DFT results

Formula & Space group & Case & measured & Method & Result \\
\hline
rhombohedral beta-copper thiocyanate & - & interstitial phosphorus (Pᵢ) & - & r2SCAN, against HSE06's band edges & acceptor charge transition level referenced to the VBM 1.76 eV; deepest defect level measured from the nearest band edge 1.66 eV \\
tricobalt tetraoxide (Co₃O₄) & Fd-3m & - & density = 6.07 g/cm³ (cubic, 298 K) & r2SCAN+U & crystal density 6.05 g/cc \\